According to WC, La2Mn3ZnGe4 [P-4m2] has a net spin moment of 0.75 Bohr magnetons per atom.
According to r²SCAN0, ZnCuMo2O8 [P-1, triclinic] has a net spin moment of 0.08 Bohr magnetons per atom.